HISS run on S-containing N vacancy near the interface of a SiO2 layer on Si3N4, 1.1 Å into the amorphous SiO2 from interface 1 (remark: one site in one model; a metastable level in HSE06; the same calculation in HSE06 missed its lab check) finished: (+1/0) charge transition level above the VBM of amorphous Si3N4 = 3.22 eV, (0/-1) charge transition level above the VBM of amorphous Si3N4 = 3.30 eV